Calculated properties

compound  space group  system  method  ionization potential [eV]
Ir3Si7(211) slab  #229  a half-occupied layer of Si termination above 2 Si, from the bulk band edges  HSE06  4.8
SrAlNbO5(001) slab  #15  a half-occupied layer of SrAlO termination above O, from the bulk band edges  HSE06  7.2
C6H7BrN2O3Pb(100) slab  #14  Br termination above H, from the bulk band edges  HSE06  6.8
MgTa2S4(010) slab  #44  a half-occupied layer of Mg termination above 2 S, from the bulk band edges  HSE06  4.0
FeSeS(010) slab  #31  Se termination above Fe, from the bulk band edges  HSE06  5.4
CdZnS2(100) slab  #26  ZnS termination above CdS, from the bulk band edges  HSE06  6.8
LaSiP3(102) slab  #14  La termination above P, from the bulk band edges  HSE06  4.8
CoSi3P3(100) slab  #4  Si termination above 2 P, Si and Si, from the bulk band edges  r²SCAN  5.5
CsTa(PO4)2(001) slab  #12  a half-occupied layer of Cs termination above O, from the bulk band edges  r²SCAN  5.8
CdGeN2  Pna21  (100) surface, ending in N over CdGe, from the bulk band edges  HSE06  6.4
Sr3Pt2O6(010) slab  #15  Sr2O2 termination above Sr, from the bulk band edges  HSE06  4.1
2H-CuInO2(10-12) slab  #194  O termination above CuO, from the bulk band edges  r²SCAN  5.0